Simulation summary

compound & space group & case & expt. & functional & result \\
\hline
SnGe$_{2}$Si$_{2}$ & R3m & under an applied pressure of 1 GPa & - & GFN1-xTB (tight binding) & cell volume per atom 24.6 Å3/atom \\
wurtzite GaAs & P63mc & - & GaAs (zincblende, F-43m): band gap 1.4 eV & PBE+D3(BJ) & calculated smallest valence-to-conduction band gap at the same k-point 0.393 eV \\